DFT results

At the r²SCAN+rVV10 level, BaC2F2O6Pb2 (R-3m) shows a nearest neighbours (C–O) of 1.29 Å, a nearest neighbours (Pb–F) of 2.22 Å and a nearest neighbours (Ba–O) of 2.82 Å.
At the r²SCAN level, orthorhombic O3W (Pbcn) shows a nearest neighbours (W–O) of 1.76 Å.
According to r²SCAN+U, coffinite (O4SiU) has a nearest neighbours (Si–O) of 1.64 Å and a nearest neighbours (U–O) of 2.30 Å.
According to r²SCAN, Na3NpO4 (Fmmm) has a nearest neighbours (Np–O) of 1.97 Å and a nearest neighbours (Na–O) of 2.37 Å.
At the r²SCAN level, CaMgO4Si olivine shows a nearest neighbours (Si–O) of 1.62 Å, a nearest neighbours (Mg–O) of 2.08 Å and a nearest neighbours (Ca–O) of 2.29 Å.
At the r²SCAN+rVV10 level, KLaS2 (R-3m) shows a nearest neighbours (La–S) of 2.91 Å and a nearest neighbours (K–S) of 3.23 Å.
At the r²SCAN level, ScAl3C3 (P63/mmc) shows a nearest neighbours (Al–C) of 1.93 Å and a nearest neighbours (Sc–C) of 2.42 Å.
At the r²SCAN level, As4GeS8 (F-43m) shows a nearest neighbours (Ge–S) of 2.22 Å and a nearest neighbours (As–S) of 2.43 Å.
According to r²SCAN, YbZn2 (Imma) has a nearest neighbours (Zn–Zn) of 2.56 Å and a nearest neighbours (Yb–Zn) of 3.05 Å.
According to r²SCAN+U, O7PV3 (R3m) has a nearest neighbours (P–O) of 1.52 Å and a nearest neighbours (V–O) of 1.90 Å.
At the r²SCAN level, Cs2O3Zr (Cmcm) shows a nearest neighbours (Zr–O) of 1.92 Å and a nearest neighbours (Cs–O) of 3.06 Å.
At the r²SCAN+rVV10 level, Ba2I2O (Ibam) shows a nearest neighbours (Ba–O) of 2.51 Å and a nearest neighbours (Ba–I) of 3.59 Å.
According to r²SCAN, CuZnGaSe3 (Cm) has a nearest neighbours (Ga–Se) of 2.38 Å, a nearest neighbours (Cu–Se) of 2.39 Å and a nearest neighbours (Zn–Se) of 2.43 Å.
At the r²SCAN+U level, BiCoO6Ru (P312) shows a nearest neighbours (Co–O) of 1.89 Å, a nearest neighbours (Ru–O) of 1.92 Å and a nearest neighbours (Bi–O) of 2.29 Å.
According to r²SCAN, filled skutterudite Fe4P12U has a nearest neighbours (Fe–P) of 2.22 Å and a nearest neighbours (U–P) of 2.95 Å.
According to r²SCAN, Nb3O24Y11 (P1) has a nearest neighbours (Nb–O) of 1.91 Å and a nearest neighbours (Y–O) of 2.16 Å.
According to r²SCAN, PdSc (Pm-3m) has a nearest neighbours (Sc–Pd) of 2.85 Å.
According to r²SCAN, PtSbYb (F-43m) has a nearest neighbours (Pt–Sb) of 2.84 Å and a nearest neighbours (Yb–Pt) of 2.84 Å.
At the r²SCAN level, KBe2B3O7 (C2/c) shows a nearest neighbours (B–O) of 1.33 Å, a nearest neighbours (Be–O) of 1.56 Å and a nearest neighbours (K–O) of 2.78 Å.
According to r²SCAN+rVV10, SV2 (P4/nmm) has a nearest neighbours (V–S) of 2.37 Å.
At the r²SCAN level, beta-AlNaO2 shows a nearest neighbours (Al–O) of 1.76 Å and a nearest neighbours (Na–O) of 2.30 Å.
At the r²SCAN level, ordered Rb0.5Li0.5F (C2/c) shows a nearest neighbours (Li–F) of 1.80 Å and a nearest neighbours (Rb–F) of 2.82 Å.
At the r²SCAN level, B2InO6Sc (R-3) shows a nearest neighbours (B–O) of 1.38 Å, a nearest neighbours (Sc–O) of 2.12 Å and a nearest neighbours (In–O) of 2.18 Å.
According to r²SCAN, Pa3P4 (I-43d) has a nearest neighbours (Pa–P) of 2.83 Å.
According to r²SCAN, O7Rb6Si2 (P21/c) has a nearest neighbours (Si–O) of 1.63 Å and a nearest neighbours (Rb–O) of 2.79 Å.
According to r²SCAN, Mg2O4Pd (Cmmm) has a nearest neighbours (Pd–O) of 2.00 Å and a nearest neighbours (Mg–O) of 2.12 Å.
According to r²SCAN, Rb2NaBiF6 (Fm-3m) has a nearest neighbours (Na–F) of 2.24 Å, a nearest neighbours (Bi–F) of 2.25 Å and a nearest neighbours (Rb–F) of 3.18 Å.
At the r²SCAN level, CaCdGe (P-62m) shows a nearest neighbours (Cd–Ge) of 2.77 Å and a nearest neighbours (Ca–Ge) of 3.06 Å.
According to r²SCAN, Li2ZnSnS4 (Pc) has a nearest neighbours (Zn–S) of 2.33 Å, a nearest neighbours (Sn–S) of 2.40 Å and a nearest neighbours (Li–S) of 2.42 Å.
According to r²SCAN, CsK2O8P2Yb (P-3m1) has a nearest neighbours (P–O) of 1.51 Å, a nearest neighbours (Yb–O) of 2.21 Å, a nearest neighbours (K–O) of 2.66 Å and a nearest neighbours (Cs–O) of 3.23 Å.
At the r²SCAN level, Al3B4EuO12 (C2) shows a nearest neighbours (B–O) of 1.36 Å, a nearest neighbours (Al–O) of 1.84 Å and a nearest neighbours (Eu–O) of 2.33 Å.
According to r²SCAN, CuPt-type In0.5Ga0.5P has a nearest neighbours (Ga–P) of 2.35 Å and a nearest neighbours (In–P) of 2.50 Å.